DFT results

| crystal | symmetry | method | result |
|---|---|---|---|
| SrCPH$_{6}$I$_{3}$ | Pm | r2SCAN meta-GGA | 2p orbital population per C atom (occupied states) 3.6; 3p orbital population per P atom (occupied states) 2.9; 1s orbital population per H atom (occupied states) 0.7; mean energy of the filled hydrogen 1s states measured from the valence band edge -6.15 eV; 5p orbital population per I atom (occupied states) 5.8; mean energy of the filled iodine 5p states measured from the valence band edge -0.93 eV |
| CaTi$_{4}$O$_{8}$ | P$\bar{1}$ | r²SCAN+U shifted to the HSE06 gap | RI at 589 nm (close to the ab-plane normal) 1.87; n (λ = 589 nm, E at 21° to b) 2.17; n (λ = 589 nm, E at 50° to a) 2.68 |
| Mn$_{5}$Sb | Cmmm | r2SCAN meta-GGA | normalized volume derivative of the magnetic moment, (V/M)(dM/dV) 0.71; bulk modulus (K) 67.0 GPa |
| SrV$_{2}$As$_{2}$ | I4/mmm | r2SCAN meta-GGA | reflectance at 450 nm 38 %; reflectance at 550 nm 31 %; reflectance at 633 nm 39 %; reflectance at 650 nm 39 % |